PdCu2Al in P4/mmm was studied in DFT-r2SCAN, where its a-axis length equals 3.652 Å, its c-axis length equals 3.874 Å, its mass density equals 8.371 g/cc and its mean nearest-neighbour distance equals 2.582 Å.
Na3GaI4 in I4/mmm (uniaxial strain ε = -1.5% along [110]) was studied in DFT-HSE06, where its a-axis length equals 6.510 Å, its c-axis length equals 13.08 Å, its mass density equals 3.871 g/cc, its mean nearest-neighbour distance equals 3.241 Å, its smallest first-neighbour distance of sodium equals 3.216 Å and its longest center-to-vertex distance in the Na coordination polyhedron equals 3.271 Å.